DFT results

Crystal & Case & Functional & Remark & Shift of the onset of the O K-edge absorption (relative to the same atom without the defect) [eV] & Shift of the centroid of the O K-edge absorption (relative to the same atom without the defect) [eV] \\
\hline
amorphous Ga2O3 & O atom (of a hydroxyl; neighbours Ga at 1.96 Å (which has 4 O), Ga at 2.15 Å (6 O), Ga at 2.25 Å (5 O); H at 0.979 Å; 0.98 Å from the defect) at interstitial H (charge +1; as a hydroxyl; nearest metals Ga at 2.5 Å, Ga at 2.7 Å, Ga at 2.8 Å, Ga at 2.8 Å and Ga at 2.8 Å) & r2SCAN with half a core hole & such values missed their lab check; a learned potential made the glass & 1.95 & 1.17 \\